compound & system & theory & remark & result \\
\hline
a-SiO$_2$ with a surface OH coverage of 4.1 per nm² & reaction O-[C5H13O2Si]* + Mo(NtBu)2(NMe2)2 → O-Mo(NtBu)2(NMe2)* + [C5H13O2Si]NMe2 (Mo(NtBu)2(NMe2)2 = bis(tert-butylimido)bis(dimethylamido)molybdenum) at a full inhibitor layer of trimethoxy(propyl)silane (bound by Si(nPr)(OMe)3 + H* → SiC5H13O2* + CH4O; 2.8 per nm²), 1.45 nm² supercell & r2SCAN+rVV10 & not checked against measurements; from a constrained structure, not a true saddle; one patch of a glass that a learned potential made; the slab has a lower form & transition-state energy (relative to the separated reactants) 3.91 eV; activation barrier (from the adsorbed state) 4.73 eV \\
bare (0001) face of ruthenium & reaction HfCl4 → HfCl3* + Cl* at a full inhibitor layer of iodoethane (bound by EtI → C2H4* + I* + ½ H2; 2.5 per nm²), less one molecule per cell,, 1.57 nm² supercell & r2SCAN+rVV10 & not checked against measurements; from a constrained structure, not a true saddle & transition-state energy (relative to the separated reactants) -2.25 eV; activation barrier (from the adsorbed state) 0.54 eV; shift of the transition-state energy by the inhibitor (inhibited less uninhibited surface, each at its best site) 0.57 eV \\
a-HfO$_2$ with a surface OH coverage of 6.7 per nm² & reaction O-H* + Ru(EtCp)2 → O-Ru(EtCp)* + EtCpH (Ru(EtCp)2 = bis(ethylcyclopentadienyl)ruthenium) at a full inhibitor layer of bis(dimethylamino)dimethylsilane (bound by SiMe2(NMe2)2 + H* → SiC4H12N* + C2H7N; 1.7 per nm²), 1.19 nm² supercell & optB88-vdW//r2SCAN+rVV10 & not checked against measurements; a surface atom is drawn up, over an unknown barrier; an unconfirmed saddle; one patch of a glass that a learned potential made & transition-state energy (relative to the separated reactants) 2.55 eV; activation barrier (from the adsorbed state) 3.56 eV; shift of the transition-state energy by the inhibitor (inhibited less uninhibited surface, each at its best site) 2.14 eV \\
amorphous Si$_3$N$_4$ film surface with NH$_2$ and NH site densities of 4.3 and 4.3 nm⁻², respectively & reaction [C3H4F3S]* + MoCl5 → Cl* + [C3H4F3S]MoCl4 at a full inhibitor layer of CF3C2H4SH (bound by CF3C2H4SH + NH2* → C3H4SF3* + NH3; 3.4 per nm²), 1.16 nm² supercell & r2SCAN+rVV10 & not checked against measurements; an unconfirmed saddle; its edge-sharing tetrahedra may be unusually reactive; one patch of a glass that a learned potential made; the slab has a lower form & transition-state energy (relative to the separated reactants) 0.68 eV; activation barrier (from the adsorbed state) 1.35 eV \\
bare (111) face of copper & reaction Hf(NMe2)4 → C8H23HfN4* + H* (by C-H scission; Hf(NMe2)4 = tetrakis(dimethylamido)hafnium) at a full inhibitor layer of (dimethylamino)dimethyl(octyl)silane (bound by SiMe2(nOct)(NMe2) → SiC12H28N* + ½ H2; 1.3 per nm²), 1.48 nm² supercell & r2SCAN+rVV10 & not checked against measurements; an unconfirmed saddle; the inhibitors move aside, over an unknown barrier & transition-state energy (relative to the separated reactants) 0.54 eV; activation barrier (from the adsorbed state) 1.29 eV \\
bare TiN(100) surface & reaction [C2H5O]* + Mo(NtBu)2(NMe2)2 → NMe2* + [C2H5O]Mo(NtBu)2(NMe2) (Mo(NtBu)2(NMe2)2 = bis(tert-butylimido)bis(dimethylamido)molybdenum) at a full inhibitor layer of ethanol (bound by EtOH → C2H5O* + ½ H2; 6.7 per nm²), 1.78 nm² supercell & rev-vdW-DF2//r2SCAN+rVV10 & not checked against measurements; from a constrained structure, not a true saddle & transition-state energy (relative to the separated reactants) 4.62 eV; activation barrier (from the adsorbed state) 5.17 eV \\
vitreous AlN & reaction Al-N + H2 → Al-H + H-N of one molecule with one Al-N bond, lowest located in a site search for this bond type & r2SCAN+rVV10 & barely checked against measurements; a learned potential made the glass; probably about 0.2 eV too low, to judge by coupled cluster on molecules; the search is unsure in glasses with a metal; the molecule may have easier ways to react & transition-state energy (relative to the free gas and the empty glass) 0.75 eV \\
bare (110) face of tungsten & reaction Hf(MeCp)2Me2 → HfC13H15* + H* + H* + CH3* (in which further bonds part too; Hf(MeCp)2Me2 = dimethylbis(methylcyclopentadienyl)hafnium), 1.13 nm² supercell & rev-vdW-DF2//r2SCAN+rVV10 & r2SCAN+rVV10 missed its lab check on barriers; a higher saddle may lie on the way; crowded by its periodic images; other bonds change too & transition-state energy (relative to the separated reactants) -2.06 eV \\